DFT results

Formula  Symmetry  Case  Functional  Remark  Result
wurtzite AlN  P63mc  interstitial N next to interstitial N, charge -1, spin 1/2, about C1 symmetry, nucleus: Al with 5 N at 1.93 to 2.04 Å, 2.04 Å from the atom with the most spin  DD-PBE0 on HSE06 geometries  the isotropic part lacks core polarization  ²⁷Al isotropic hyperfine coupling constant -7.77 MHz; b(²⁷Al) = (A∥ − A_iso)/2 3.80 MHz
initially clean (100) surface of NbN after 1.3 N per nm² have each been replaced by 3 Cl  -  surface area of 0.78 nm² per cell  r2SCAN+rVV10  -  nbb,broken per simulation cell 0